First-principles data

r2SCAN+SOC gives Pb at the Mo position (site 2 of 4) in TaMo15 [Pm-3m] (1-in-30 replacement) a density of states within about 0.4 eV of the Fermi level of 0.539 states/eV per atom.
MS0 predicts that B2 Mo0.5W0.5 has a density of states within about 0.4 eV of the Fermi level of 0.496 states/eV per atom.